First-principles data

We ran PBE on Ga5AlSb2As4 (P1, triclinic) and found that its Ga5AlSb6–Ga5AlAs6 mixing energy (C222 endmembers as reference) is 17.86 meV per atom.